ordered Mg0.8Zn0.2O [C2/m, #12]
functional: rigid-ion Morse (force field)
remark: without LO-TO splitting
top zone-centre optical mode: 665 1/cm

TiTaSi2 [R-3m, #166]
functional: PET-OMat-S (machine-learned potential)
remark: without LO-TO splitting
top zone-centre optical mode: 376 1/cm

MgSn3O4 [Pmm2, #25]
functional: LDA
remark: without LO-TO splitting
top zone-centre optical mode: 616 1/cm

OsRuAl4 [C2/m, #12]
functional: PET-MAD-S 1.6+D3(BJ) (machine-learned potential)
remark: without LO-TO splitting
top zone-centre optical mode: 465 1/cm

HfWN2 [P-6m2, #187]
functional: PET-OMAD-S (machine-learned potential)
remark: without LO-TO splitting
top zone-centre optical mode: 587 1/cm

LiNbS3 [R3c, #161]
functional: PBE
remark: without LO-TO splitting
top zone-centre optical mode: 437 1/cm

Ga2Al3P4As [R3m, #160]
functional: PBE
remark: without LO-TO splitting
top zone-centre optical mode: 438 1/cm

Ni3Al2Sb2 [Cm, #8]
functional: PET-OMat-S (machine-learned potential)
remark: without LO-TO splitting
top zone-centre optical mode: 299 1/cm

CaZrGa2Pb2 [Amm2, #38]
functional: PET-MAD-S 1.6 (machine-learned potential)
remark: without LO-TO splitting
top zone-centre optical mode: 202 1/cm

MgCdZnO3 [P21/m, #11]
functional: PBEsol
remark: without LO-TO splitting
top zone-centre optical mode: 529 1/cm

BiSbSTe2 [R3m, #160]
functional: MACE-MPA-0+D3(BJ) (machine-learned potential)
remark: without LO-TO splitting
top zone-centre optical mode: 221 1/cm

YBiSSe2 [R3m, #160]
functional: LDA
remark: without LO-TO splitting
top zone-centre optical mode: 260 1/cm

ordered Sc0.8In0.2N [C2/m, #12]
functional: PBEsol
remark: without LO-TO splitting
top zone-centre optical mode: 595 1/cm

LaIrNiAs2 [P4/nmm, #129]
functional: PBE
remark: without LO-TO splitting
top zone-centre optical mode: 250 1/cm

lead zirconate titanate 50/50 [Amm2, #38]
functional: SevenNet-l3i5 (machine-learned potential)
remark: without LO-TO splitting
top zone-centre optical mode: 776 1/cm

Ti2CuAl [Pmmm, #47]
functional: SevenNet-l3i5 (machine-learned potential)
remark: without LO-TO splitting
top zone-centre optical mode: 353 1/cm

NbWTi2O8 [Immm]
functional: SevenNet-l3i5 (machine-learned potential)
remark: without LO-TO splitting
top zone-centre optical mode: 680 1/cm

Ta2NbC3 [P-3m1]
functional: PBEsol
remark: without LO-TO splitting
top zone-centre optical mode: 671 1/cm

ordered Ge0.5Si0.5P [Cm, #8]
functional: PET-MAD-S 1.6 (machine-learned potential)
remark: without LO-TO splitting
top zone-centre optical mode: 434 1/cm

ordered Sn0.5Si0.5O2 [C2221, #20]
functional: PBEsol
remark: without LO-TO splitting
top zone-centre optical mode: 1036 1/cm

HgGaAlO4 [R3m]
functional: MACE-MPA-0 (machine-learned potential)
remark: without LO-TO splitting
top zone-centre optical mode: 633 1/cm

Ti4NbN5 [Immm, #71]
functional: PET-OMat-S (machine-learned potential)
remark: without LO-TO splitting
top zone-centre optical mode: 561 1/cm

VWSi4 [C2/m, #12]
functional: PBEsol
remark: without LO-TO splitting
top zone-centre optical mode: 430 1/cm

FeCo2Pt3 [P4/mmm]
functional: MACE-MPA-0 (machine-learned potential)
remark: without LO-TO splitting
top zone-centre optical mode: 236 1/cm

In3Al2PAs4 [Cm, #8]
functional: PBE
remark: without LO-TO splitting
top zone-centre optical mode: 396 1/cm

Sc2In2AlN5 [Imm2, #44]
functional: PBE
remark: without LO-TO splitting
top zone-centre optical mode: 635 1/cm

YLuV2O8 [I-4m2]
functional: PBE
remark: without LO-TO splitting
top zone-centre optical mode: 884 1/cm

ZrAsBr [P3m1, #156]
functional: PBE+D3(BJ)
remark: without LO-TO splitting
top zone-centre optical mode: 261 1/cm

BaAg2TiSe4 [I222, #23]
functional: PET-MAD-S 1.6 (machine-learned potential)
remark: without LO-TO splitting
top zone-centre optical mode: 323 1/cm

CsKSe [F-43m, #216]
functional: PBEsol
remark: without LO-TO splitting
top zone-centre optical mode: 101 1/cm

ZrMoTe8 [P422, #89]
functional: PET-OMat-S (machine-learned potential)
remark: without LO-TO splitting
top zone-centre optical mode: 209 1/cm

Cd3SSeTe [Cm, #8]
functional: Stillinger-Weber (force field)
remark: without LO-TO splitting
top zone-centre optical mode: 354 1/cm